DFT results

When rhombohedral NaMoO₂ [No. 166] is calculated with DFT-PBEsol, the volume per atom is 10 A^3/atom. We ran DFT (r2SCAN) on PtPdGe2 [Pmn21] and found that its volume per atom is 16 A^3/atom.